DFT results

r²SCAN run on monoclinic HfO2 [P21/c, #14], N_O–Ti_Hf pair, defect charge +3, O site with CN = 3, C1 point symmetry (remark: the structure may be metastable in r2SCAN) finished: mean distance from N to 2 O neighbours (for the defect's N) = 1.446 Å, net spin moment = 0 μB
RPBE at r²SCAN's lattice run on ZnGaInO4 [P2/m, #10], point defect N_i, ordered rows of Ga and Zn, defect charge +2, C1 point symmetry (remark: further local modes may be missing) finished: mean distance from N to 2 O neighbours (for the defect's N) = 1.365 Å
HSE06 at r²SCAN's lattice run on rhombohedral AlLaO3, N_O–v_La pair, defect charge +2, C1 point symmetry (remark: the structure may be metastable in r2SCAN; further local modes may be missing) finished: mean distance from N to 2 O neighbours (for the defect's N) = 1.263 Å